DFT results

compound, symmetry, case, functional, result
orthorhombic TaSi2, "Fddd, No. 70", "+4.5% shear, axes [100] and [001]", r2SCAN, density of electronic states g(E) within roughly 0.2 eV on either side of the Fermi level 0.247 states/eV per atom; elastic strain energy 13.88 meV/atom; shear stress component 6.684 GPa
trigonal AlB3P2As2, "P3m1, No. 156", -2% equibiaxial strain in (0001), LDA, density of electronic states g(E) within roughly 0.2 eV on either side of the Fermi level 0.275 states/eV per atom; elastic strain energy 7.282 meV/atom; average of the two in-plane principal stresses (tension taken as positive) -3.627 GPa
orthorhombic LaYCu2Al6, "Amm2, No. 38", -, r2SCAN, density of electronic states g(E) within roughly 0.2 eV on either side of the Fermi level 0.250 states/eV per atom
hexagonal Hf6NiSb2, "P-62m, No. 189", -, optB86b-vdW, density of electronic states g(E) within roughly 0.2 eV on either side of the Fermi level 0.616 states/eV per atom